DFT results

1. BeZn₂S₂Se [I4̄m2]: SOGGA frequency of the lowest Γ-point optical mode (negative values denote imaginary frequencies) 72.36 cm-1, one-third of the trace of the high-frequency dielectric tensor 6.306, n∞ (orientational average) 2.511, optical birefringence (extraordinary minus ordinary) 0.006
2. MgZn₂S₃ [P3m1], at 0.5 GPa: LDA V/N 19.9 Å³ per atom
3. SrIn₂P₂ [R3̄m]: GGA-PBEsol bulk modulus 56 GPa
4. Ta₃NbRh₄In₂ [Amm2], +0.8% (010) biaxial strain: r²SCAN frequency of the lowest Γ-point optical mode (negative values denote imaginary frequencies) 58.98 cm-1
5. Fe₄Al₃ [I4/mmm]: MEAM (force field) V/N 12.5 Å³ per atom
6. In4GaPSb4 [R3m]: GGA-PBEsol DOS near EF (about ±0.2 eV) 0.049 states/eV per atom, G_Hill 22.89 GPa, Young's modulus E in the Hill approximation 59.13 GPa, C11 80.29 GPa, C12 32.29 GPa, C13 27.39 GPa
7. Ta₂Cr₃Mn [R3̄m]: r²SCAN (remark: without LO-TO splitting) highest phonon wavenumber at q = 0 (without LO–TO splitting) 398 cm-1
8. PbGe₃ [R3m]: GGA-PBEsol V/N 27.1 Å³ per atom
9. YRh₂Zn₃ [P6/mmm]: SevenNet-l3i5 (machine-learned potential) V/N 17.2 Å³ per atom
10. Sr₄SnAs [Cmcm]: OFR2 heat of formation -0.75 eV per atom
11. TaW₂Cr [Imm2]: MACE-MPA-0 (machine-learned potential) frequency of the lowest Γ-point optical mode (negative values denote imaginary frequencies) 129.1 cm-1
12. Ba2Au3 [R-3m]: MACE-MPA-0 (machine-learned potential) (remark: without LO-TO splitting) highest phonon wavenumber at q = 0 (without LO–TO splitting) 104 cm-1